Computed values

We ran ωB97M-V/SMD//B3LYP-D4 with no outer waters on [Ca(C₃H₃O₄)(H₂O)₆]+ in aqueous media (dodecahedral, singlet, ligand bound by 2 carboxyl O, protonated at carboxyl O; ligand, in any protonation state: malonate) and found that its Ca partial atomic charge (IAO) is 1.75 e, its intrinsic atomic orbital charge on the malonate ligand is -0.93 e, its mean IAO fragment charge per aquo ligand is 0.03 e and its IAO charge on the most positive H is 0.428 e.